Computed values

When CdSnAs<sub>2</sub> (No. 115) is calculated with RPA@r2SCAN, the energy of formation is -0.13 eV/atom. In experiments on CdSnAs2 (I-42d), the formation enthalpy is -60.7 kJ/mol, or -0.157 eV/atom.